Task: estimate the HSE06 result for HfV2O6(110) (space group C2/m) (thickness t = 12.9 Å).
Answer: maximum atom-resolved spin moment 0.803 μB

Task: estimate the r2SCAN result for a (101) surface slab of NbRh (about 11 Å thick, with vanadium in place of the outermost niobium) (remark: doubtful: the cells may differ in a second way, such as a distortion that only some of them made, so their differences needn't come from the stated change).
Answer: work function φ 4.35 eV

Task: estimate the r2SCAN+D3(BJ)-ATM result for Ca2Mg5Y(100) (space group I4/mmm) (thickness t = 5.3 Å).
Answer: theoretical VBM–CBM gap 0.00 eV

Task: estimate the r2SCAN+rVV10 result for a neutral V-on-Cr antisite in V2CrGaO6 (space group R3) (40-atom cell, from the pure elements) (remark: doubtful: it includes the strain energy of another functional's geometry).
Answer: defect formation energy -0.48 eV

Task: estimate the HISS result for a neutral Zn interstitial in Cd5Zn3Se8 (space group Cm) (32-atom cell).
Answer: theoretical largest gap near E_F 0.831 eV and theoretical HOMO-LUMO gap 0.831 eV

Q: What does HSE06 give for ZrMn2B2(100) (space group I4/mmm) (thickness t = 11.8 Å)?
A: The net magnetization is 1.00 μ_B/atom.

Task: estimate the PBEsol+D3(BJ) result for a N_O center in CdGeTeO6 (space group P312) (1 in every 18 substituted).
Answer: total spin magnetic moment of the cell 1 μB and maximum atom-resolved spin moment 0.307 μB

Task: estimate the EV93 result for Ni3GaC (space group R-3m).
Answer: theoretical VBM–CBM gap 0.00 eV

Task: estimate the HSE06 result for CoPd2(100) (space group C2/m) (thickness t = 4.8 Å).
Answer: net magnetization 0.98 μ_B/atom

Q: What does rVV10 give for a Sb_Te center in TeI4 (space group P-1) (1 in every 6 substituted)?
A: The lattice parameter along the a axis is 7.103 Å, the b-axis lattice constant is 7.220 Å, the cell parameter along the c axis is 8.473 Å, the average bond length at the dopant site (6 nearest neighbors) is 3.061 Å and the lattice volume change on a per-atom basis is -0.755 %.

Q: What does r2SCAN give for AuSn2(001) (space group C2/c) (thickness t = 8.6 Å)?
A: The mean nearest-neighbour distance is 2.804 Å, the film thickness (nucleus to nucleus) is 6.978 Å and the shortest interatomic distance is 2.727 Å.

Q: What does SCAN0 give for MgCd2CuO4 (space group Cmmm)?
A: The maximum atom-resolved spin moment is 0.752 μB.